Computed values

Ba-Pd compound Ba4Pd (Pm-3m) | DFT (PBEsol) | volume 49.4 Å³ per atom
scandium gold telluride ScAuTe2 (R-3m) | SG4 | density of states within about 0.2 eV of the Fermi level 0.204 states/eV per atom | mean Fermi velocity 4.029 10⁵ m/s